{"compound": "cubic In2O3", "system": "Hf–vacancy complex (Hf_In–V_In), charge -1, spin 1/2, on the In site with 6 O at a mean 2.18 Å and the In site with 6 O at a mean 2.19 Å, about C1 symmetry, nucleus: In with 6 O at 2.06 to 2.30 Å, 2.3 Å from the atom with the most spin", "method": "DD-PBE0 on HSE06 geometries", "remark": "this charge is never the stable one", "quadrupole coupling eQVzz/h of ¹¹⁵In [MHz]": 119, "net spin on the atom (in its Voronoi cell) [electrons]": -0.006}